DFT results

With r2SCAN+rVV10, we obtain for the Pt(111)/wz-AlN(0001)/Pt(111) heterostructure under short-circuit conditions (8 cation planes thick, fcc Pt strained to fit the film, abrupt single-domain model) (remark: the same calculation in HSE06 missed its lab check; an electrode reconstructed) an n-type SBH (polarization away from the interface) of 3.48 eV, a Schottky barrier for electrons Φ$_{Bn}$ (P toward the contact) of 3.47 eV, a φ$_{Bp}$ at the interface where P points from the electrode into the film of 1.44 eV and a p-type Schottky barrier with polarisation pointing towards the interface of 1.45 eV.

Calculations on a shorted thin-film capacitor of wurtzite-structured AlN(0001) with O-terminated IrO$_{2}$(101) as top and bottom electrodes (8 cation planes thick, rutile IrO2 strained to fit the film, single domain) with HSE06 band edges on the r2SCAN+rVV10 line-up (remark: this method missed its lab check; an electrode reconstructed; an interface reacted) yield an n-type SBH (polarization away from the interface) of 3.55 eV, a Schottky barrier for electrons Φ$_{Bn}$ (P toward the contact) of 3.13 eV, a φ$_{Bp}$ at the interface where P points from the electrode into the film of 2.11 eV and a p-type Schottky barrier with polarisation pointing towards the interface of 2.52 eV.

With HSE06 band edges on the r2SCAN+rVV10 line-up, we obtain for a TiN(001)/P4mm-PbTiO$_{3}$(001)/TiN(001) capacitor under short-circuit boundary conditions (16 cation planes thick, ending in TiO2 below and PbO above, rock-salt TiN strained to fit the film, abrupt single-domain model, polarized away from the top interface) (remark: this method missed its lab check; the electrode is strained by up to 8.1%; sensitive to the k-mesh; carriers spilled into the film in r2SCAN+rVV10, so barriers and fields reflect a pinned band edge, not the interface) an n-type SBH (polarization away from the interface) of 0.36 eV, a Schottky barrier for electrons Φ$_{Bn}$ (P toward the contact) of 0.17 eV, a φ$_{Bp}$ at the interface where P points from the electrode into the film of 2.53 eV and a p-type Schottky barrier with polarisation pointing towards the interface of 2.72 eV.

With HSE06 band edges on the r2SCAN+rVV10 line-up, we obtain for a short-circuited TiN(111)/Hf$_{0.5}$Zr$_{0.5}$O$_{2}$(001)/TiN(111) capacitor with a polar Pca2_1 film and Ti-terminated electrodes (8 cation planes thick, ordered alloy, rock-salt TiN strained to fit the film, abrupt single-domain model, polarization counted from cubic fluorite, with Ti in place of all the outermost cations at its top interface, polarized toward the top interface) (remark: this method missed its lab check; sensitive to spin; the film became distorted at an interface) an n-type SBH (polarization away from the interface) of 1.34 eV, a Schottky barrier for electrons Φ$_{Bn}$ (P toward the contact) of 1.05 eV, a φ$_{Bp}$ at the interface where P points from the electrode into the film of 4.43 eV and a p-type Schottky barrier with polarisation pointing towards the interface of 4.71 eV.

Calculations on a shorted capacitor of wurtzite GaN (0001) between Si-ended CoSi2(111) electrodes (8 cation planes thick, fluorite-type CoSi2 strained to fit the film, abrupt single-domain model) with PBEsol on r2SCAN+rVV10 geometries (remark: the same calculation in HSE06 missed its lab check; an electrode reconstructed; a band edge is near the Fermi level in r2SCAN+rVV10, so carriers may spill into the film; in GaN, electron barriers came out too high and hole barriers too low) yield an n-type SBH (polarization away from the interface) of 0.03 eV, a Schottky barrier for electrons Φ$_{Bn}$ (P toward the contact) of 0.84 eV, a φ$_{Bp}$ at the interface where P points from the electrode into the film of 1.86 eV and a p-type Schottky barrier with polarisation pointing towards the interface of 1.04 eV.

With spin-polarized r2SCAN+rVV10 on geometries relaxed without spin, we obtain for a shorted capacitor of polar (Pca21) Hf0.5Zr0.5O2 (001) between LaO-ended LaNiO3(001) electrodes (8 cation planes thick, ordered alloy, cubic perovskite LaNiO3 strained to fit the film, abrupt single-domain model, polarization counted from cubic fluorite) (remark: the same calculation in HSE06 missed its lab check; the electrode is strained by up to 6.2%; an electrode reconstructed) an n-type SBH (polarization away from the interface) of 2.97 eV, a Schottky barrier for electrons Φ$_{Bn}$ (P toward the contact) of 2.66 eV, a φ$_{Bp}$ at the interface where P points from the electrode into the film of 1.60 eV and a p-type Schottky barrier with polarisation pointing towards the interface of 1.91 eV.

With LDA on r2SCAN+rVV10 geometries, we obtain for a ferroelectric Pca2_1 HfO$_{2}$(001) film sandwiched between Ir(111) electrodes under short-circuit conditions (8 cation planes thick, fcc Ir strained to fit the film, abrupt single-domain model, polarization counted from cubic fluorite) (remark: the same calculation in HSE06 missed its lab check; the electrode is strained by up to 6.4%) an n-type SBH (polarization away from the interface) of 2.45 eV, a Schottky barrier for electrons Φ$_{Bn}$ (P toward the contact) of 2.49 eV, a φ$_{Bp}$ at the interface where P points from the electrode into the film of 1.85 eV and a p-type Schottky barrier with polarisation pointing towards the interface of 1.81 eV.

With r2SCAN+rVV10, we obtain for a short-circuited ZrB$_{2}$(0001)/Hf$_{0.5}$Zr$_{0.5}$O$_{2}$(001)/ZrB$_{2}$(0001) capacitor with a polar Pca2_1 film and Zr-terminated electrodes (8 cation planes thick, ordered alloy, AlB2-type ZrB2 strained to fit the film, abrupt single-domain model, polarization counted from cubic fluorite) (remark: the same calculation in HSE06 missed its lab check; the film became distorted at an interface) an n-type SBH (polarization away from the interface) of 0.89 eV, a Schottky barrier for electrons Φ$_{Bn}$ (P toward the contact) of 0.48 eV, a φ$_{Bp}$ at the interface where P points from the electrode into the film of 3.70 eV and a p-type Schottky barrier with polarisation pointing towards the interface of 4.12 eV.

With HSE06 band edges on the r2SCAN+rVV10 line-up, we obtain for a w-AlN(0001) parallel-plate capacitor (NbN(110) plates, shorted, V = 0) (8 cation planes thick, rock-salt NbN strained to fit the film, abrupt single-domain model) (remark: this method missed its lab check) an n-type SBH (polarization away from the interface) of 3.13 eV, a Schottky barrier for electrons Φ$_{Bn}$ (P toward the contact) of 2.39 eV, a φ$_{Bp}$ at the interface where P points from the electrode into the film of 2.52 eV and a p-type Schottky barrier with polarisation pointing towards the interface of 3.26 eV.

Calculations on a shorted thin-film capacitor of wurtzite-structured Al$_{0.67}$Sc$_{0.33}$N(0001) with Co-terminated CoAl(001) as top and bottom electrodes (8 cation planes thick, ordered alloy with zigzag chains of the rarer cation, CsCl-type CoAl strained to fit the film, abrupt single-domain model) with RPBE on r2SCAN+rVV10 geometries (remark: the same calculation in HSE06 missed its lab check; sensitive to spin) yield an n-type SBH (polarization away from the interface) of 1.44 eV, a Schottky barrier for electrons Φ$_{Bn}$ (P toward the contact) of 0.36 eV, a φ$_{Bp}$ at the interface where P points from the electrode into the film of 1.22 eV and a p-type Schottky barrier with polarisation pointing towards the interface of 2.30 eV.

With TASK on r2SCAN+rVV10 geometries, we obtain for a short-circuited SrRuO$_{3}$/PbTiO$_{3}$/SrRuO$_{3}$ (001) capacitor with a tetragonal P4mm film and RuO$_{2}$-terminated electrodes (21 cation planes thick, ending in PbO, cubic perovskite SrRuO3 strained to fit the film, abrupt single-domain model) (remark: the same calculation in HSE06 missed its lab check; carriers spilled into the film in r2SCAN+rVV10, so barriers and fields reflect a pinned band edge, not the interface) an n-type SBH (polarization away from the interface) of 1.65 eV, a Schottky barrier for electrons Φ$_{Bn}$ (P toward the contact) of 0.05 eV, a φ$_{Bp}$ at the interface where P points from the electrode into the film of 0.86 eV and a p-type Schottky barrier with polarisation pointing towards the interface of 2.46 eV.

With spin-polarized r2SCAN+rVV10 on geometries relaxed without spin, we obtain for a ferroelectric Pca2_1 Hf$_{0.5}$Zr$_{0.5}$O$_{2}$(001) film sandwiched between W(110) electrodes under short-circuit conditions (8 cation planes thick, ordered alloy, bcc W strained to fit the film, abrupt single-domain model, polarization counted from cubic fluorite, with Y in place of all the outermost cations and 1/2 O removed for each outermost cation at its top interface, polarized toward the top interface) (remark: the same calculation in HSE06 missed its lab check) an n-type SBH (polarization away from the interface) of 1.42 eV, a Schottky barrier for electrons Φ$_{Bn}$ (P toward the contact) of 1.01 eV, a φ$_{Bp}$ at the interface where P points from the electrode into the film of 3.17 eV and a p-type Schottky barrier with polarisation pointing towards the interface of 3.57 eV.

Calculations on the Al(111)/wz-ZnO(0001)/Al(111) heterostructure under short-circuit conditions (8 cation planes thick, fcc Al strained to fit the film, single domain) with HSE06 band edges on the r2SCAN+rVV10 line-up (remark: this method missed its lab check; an electrode reconstructed; an interface reacted; sensitive to the k-mesh; carriers spilled into the film in r2SCAN+rVV10, so barriers and fields reflect a pinned band edge, not the interface) yield an n-type SBH (polarization away from the interface) of -0.19 eV, a Schottky barrier for electrons Φ$_{Bn}$ (P toward the contact) of -0.07 eV, a φ$_{Bp}$ at the interface where P points from the electrode into the film of 2.74 eV and a p-type Schottky barrier with polarisation pointing towards the interface of 2.62 eV.

With PBEsol on r2SCAN+rVV10 geometries, we obtain for a short-circuited SrVO$_{3}$/KNbO$_{3}$/SrVO$_{3}$ (001) capacitor with a tetragonal P4mm film and SrO-terminated electrodes (17 cation planes thick, ending in NbO2, cubic perovskite SrVO3 strained to fit the film, abrupt single-domain model) (remark: the same calculation in HSE06 missed its lab check; sensitive to the k-mesh; carriers spilled into the film in r2SCAN+rVV10, so barriers and fields reflect a pinned band edge, not the interface) an n-type SBH (polarization away from the interface) of -0.28 eV, a Schottky barrier for electrons Φ$_{Bn}$ (P toward the contact) of -0.40 eV, a φ$_{Bp}$ at the interface where P points from the electrode into the film of 1.82 eV and a p-type Schottky barrier with polarisation pointing towards the interface of 1.95 eV.

With LDA on r2SCAN+rVV10 geometries, we obtain for a shorted thin-film capacitor of wurtzite-structured Al$_{0.67}$Sc$_{0.33}$N(0001) with Ti-terminated TiN(111) as top and bottom electrodes (12 cation planes thick, ordered alloy with zigzag chains of the rarer cation, rock-salt TiN strained to fit the film, abrupt single-domain model) (remark: the same calculation in HSE06 missed its lab check; the electrode is strained by up to 5.6%) an n-type SBH (polarization away from the interface) of 0.49 eV, a Schottky barrier for electrons Φ$_{Bn}$ (P toward the contact) of 1.42 eV, a φ$_{Bp}$ at the interface where P points from the electrode into the film of 2.34 eV and a p-type Schottky barrier with polarisation pointing towards the interface of 1.41 eV.

Calculations on a shorted capacitor of polar (Pca21) Hf0.5Zr0.5O2 (001) between Mo(110) electrodes (8 cation planes thick, ordered alloy, bcc Mo strained to fit the film, abrupt single-domain model, polarization counted from cubic fluorite, with 1/2 O removed and 1/2 F added for each outermost cation at its top interface, polarized away from the top interface) with LDA on r2SCAN+rVV10 geometries (remark: the same calculation in HSE06 missed its lab check) yield an n-type SBH (polarization away from the interface) of 1.26 eV, a Schottky barrier for electrons Φ$_{Bn}$ (P toward the contact) of 1.14 eV, a φ$_{Bp}$ at the interface where P points from the electrode into the film of 2.73 eV and a p-type Schottky barrier with polarisation pointing towards the interface of 2.85 eV.